DFT results

pseudobrookite-type CoTi2O5; r2SCAN+DMFT at 600 K with no U on the anions; photon energy at α = 5 × 10⁴ cm⁻¹ for an insulator in DMFT: 2.9 eV; solar-weighted absorptance of a 200 nm layer from dynamical mean-field theory: 12.1 %; α(633 nm) from DMFT: 0.0 per μm; R(633 nm) from DMFT: 17 %; energy gap of the paramagnetic state in the DFT+DMFT calculation of optical properties: 2.3 eV
fresnoite-type K2V3O8; r2SCAN+DMFT at 600 K with no U on the anions; photon energy at α = 5 × 10⁴ cm⁻¹ for an insulator in DMFT: 2.0 eV; solar absorptance αs of the 200 nm insulating film (DMFT): 39 %; α(633 nm) from DMFT: 5.0 per μm; R(633 nm) from DMFT: 12 %
ZnCoTe3O8 (space group C2); PBEsol+DMFT at 600 K with no U on the anions; photon energy at α = 5 × 10⁴ cm⁻¹ for an insulator in DMFT: 3.4 eV; α(633 nm) from DMFT: 0.0 per μm; R(633 nm) from DMFT: 16 %; energy gap of the paramagnetic state in the DFT+DMFT calculation of optical properties: 2.4 eV; solar absorptance αs of the 200 nm insulating film (DMFT): 5 %
CrTiSbO6 (space group P42nm, No. 102); r2SCAN+DMFT at 600 K with no U on the anions; photon energy at α = 5 × 10⁴ cm⁻¹ for an insulator in DMFT: 2.4 eV; solar absorptance αs of the 200 nm insulating film (DMFT): 27 %; α(633 nm) from DMFT: 1.3 per μm; R(633 nm) from DMFT: 19 %; energy gap of the paramagnetic state in the DFT+DMFT calculation of optical properties: 1.4 eV
Sr2MnO4 (space group I4/mmm); r2SCAN+DMFT at 600 K with no U on the anions; photon energy at α = 5 × 10⁴ cm⁻¹ for an insulator in DMFT: 1.9 eV; solar absorptance αs of the 200 nm insulating film (DMFT): 43 %; α(633 nm) from DMFT: 5.9 per μm; R(633 nm) from DMFT: 22 %
Co(NO3)2·2H2O (space group P21/c, No. 14); PBEsol+DMFT at 600 K with no U on the anions; photon energy at α = 5 × 10⁴ cm⁻¹ for an insulator in DMFT: 3.2 eV; α(633 nm) from DMFT: 0.0 per μm; R(633 nm) from DMFT: 8 %; energy gap of the paramagnetic state in the DFT+DMFT calculation of optical properties: 2.6 eV; solar-weighted absorptance of a 200 nm layer from dynamical mean-field theory: 5.2 %
orthorhombic Ni3(AsO4)2; r2SCAN+DMFT at 600 K with no U on the anions; photon energy at α = 5 × 10⁴ cm⁻¹ for an insulator in DMFT: 3.9 eV; solar absorptance αs of the 200 nm insulating film (DMFT): 1 %; α(633 nm) from DMFT: 0.0 per μm; R(633 nm) from DMFT: 11 %; energy gap of the paramagnetic state in the DFT+DMFT calculation of optical properties: 2.7 eV
spinel ZnFe2O4 (space group Fd-3m); PBEsol+DMFT at 600 K with no U on the anions; photon energy at α = 5 × 10⁴ cm⁻¹ for an insulator in DMFT: 3.4 eV; α(633 nm) from DMFT: 0.0 per μm; R(633 nm) from DMFT: 12 %; energy gap of the paramagnetic state in the DFT+DMFT calculation of optical properties: 2.4 eV; solar absorptance αs of the 200 nm insulating film (DMFT): 5 % [measured: band gap 1.92 eV (spinel)]
cobalt manganese oxide Co2Mn3O8 (space group Pmn21, No. 31); PBEsol+DMFT at 600 K with no U on the anions; photon energy at α = 5 × 10⁴ cm⁻¹ for an insulator in DMFT: 1.8 eV; α(633 nm) from DMFT: 7.4 per μm; R(633 nm) from DMFT: 25 %; energy gap of the paramagnetic state in the DFT+DMFT calculation of optical properties: 1.4 eV; solar absorptance αs of the 200 nm insulating film (DMFT): 48 %
LaCrTeO6 (space group P-31c, No. 163); r2SCAN+DMFT at 600 K with no U on the anions; photon energy at α = 5 × 10⁴ cm⁻¹ for an insulator in DMFT: 3.6 eV; solar absorptance αs of the 200 nm insulating film (DMFT): 11 %; α(633 nm) from DMFT: 0.0 per μm; R(633 nm) from DMFT: 13 %; energy gap of the paramagnetic state in the DFT+DMFT calculation of optical properties: 2.2 eV
barium iron oxide BaFe2O4 (space group Cmc21, No. 36); PBEsol+DMFT at 600 K with no U on the anions; photon energy at α = 5 × 10⁴ cm⁻¹ for an insulator in DMFT: 3.1 eV; α(633 nm) from DMFT: 0.0 per μm; R(633 nm) from DMFT: 11 %; energy gap of the paramagnetic state in the DFT+DMFT calculation of optical properties: 2.4 eV; solar-weighted absorptance of a 200 nm layer from dynamical mean-field theory: 7.9 %
Li2Cr3SbO8 (space group P63mc); r2SCAN+DMFT at 600 K with no U on the anions; photon energy at α = 5 × 10⁴ cm⁻¹ for an insulator in DMFT: 2.4 eV; solar absorptance αs of the 200 nm insulating film (DMFT): 25 %; α(633 nm) from DMFT: 1.5 per μm; R(633 nm) from DMFT: 17 %; energy gap of the paramagnetic state in the DFT+DMFT calculation of optical properties: 1.8 eV
rubidium sodium cobalt oxide RbNa7Co2O6 (space group C2/m, No. 12); PBEsol+DMFT at 600 K with no U on the anions; photon energy at α = 5 × 10⁴ cm⁻¹ for an insulator in DMFT: 2.2 eV; α(633 nm) from DMFT: 4.4 per μm; R(633 nm) from DMFT: 10 %; energy gap of the paramagnetic state in the DFT+DMFT calculation of optical properties: 0.6 eV; solar absorptance αs of the 200 nm insulating film (DMFT): 48 %
NiNb2O4(SO3)2 (space group P-1, No. 2); r2SCAN+DMFT at 600 K with no U on the anions; photon energy at α = 5 × 10⁴ cm⁻¹ for an insulator in DMFT: 3.2 eV; solar-weighted absorptance of a 200 nm layer from dynamical mean-field theory: 4.6 %; α(633 nm) from DMFT: 0.0 per μm; R(633 nm) from DMFT: 13 %; energy gap of the paramagnetic state in the DFT+DMFT calculation of optical properties: 2.9 eV
SrLaMnSbO6 (space group Pc, No. 7); PBEsol+DMFT at 600 K with no U on the anions; photon energy at α = 5 × 10⁴ cm⁻¹ for an insulator in DMFT: 3.1 eV; α(633 nm) from DMFT: 0.0 per μm; R(633 nm) from DMFT: 15 %; energy gap of the paramagnetic state in the DFT+DMFT calculation of optical properties: 2.0 eV; solar absorptance αs of the 200 nm insulating film (DMFT): 9 %